Simulation summary

According to r2SCAN+rVV10, C8H8Cl2O4S [P-1] has a pressure derivative of the band gap of -38.6 meV/GPa, a calculated dE_g/d ln V of 0.48 eV, a calculated dE_g^dir/d ln V of 0.41 eV and a bulk modulus under hydrostatic loading of 12.5 GPa.
According to r²SCAN, NaSc(HPO4)2 [Cc] has a pressure derivative of the band gap of 51.2 meV/GPa, a calculated dE_g/d ln V of -2.87 eV, a calculated dE_g^dir/d ln V of -3.08 eV and a bulk modulus under hydrostatic loading of 56.0 GPa.